DFT results

At the r²SCAN level, TaV<sub>2</sub>N<sub>3</sub> (P4/mmm) shows a V/N of 11.0 Å3/atom.
According to DFT-LDA, MgCu<sub>2</sub>In (Fm-3m) has an electronic density of states near the Fermi level (within about 0.2 eV) of 0.205 states/eV per atom and a mean Fermi speed of 12.85 10⁵ m/s.
According to PET-MAD-S 1.6 (machine-learned potential), Ta2W4Mo (R-3m) (-0.8% uniaxial strain along [0001]) has a V/N of 16.4 Å3/atom.
According to HSE06+BSE, PbSiO<sub>4</sub> (I-4) has a binding energy E<sub>b</sub> of the lowest-energy direct exciton of 1.572 eV and a spectral position of the lowest-energy bright exciton of 2.471 eV.